First-principles data

| crystal | space group | functional | result |
|---|---|---|---|
| hexagonal yttrium platinum germanide Y2PtGe3 | P6/mmm | r2SCAN+rVV10 | energy of formation -1.0 eV/atom |
| Li2WAl | P4/nmm | DFT-r2SCAN | volume 17 Å³/atom |
| cubic MnPt6Cu intermetallic | Fm-3m | DFT-r2SCAN | density 18.20 g/cm³; cohesive energy 5.46 eV/atom |
| HfNi3H4 | R3m | DFT-r2SCAN | calculated band gap 0.0 eV |